LaPdP [P-6m2, hexagonal]
functional: r²SCAN
density ρ: 7.22 g/cm3
energy relative to competing phases: 13 meV atom⁻¹
cohesive energy (E_coh): 5.23 eV atom⁻¹
total density of states (TDOS) at EF: 0.27 per eV per atom

V3Re5 [Cmmm, orthorhombic]
functional: GGA-PBE
V/N: 14.3 Å^3/atom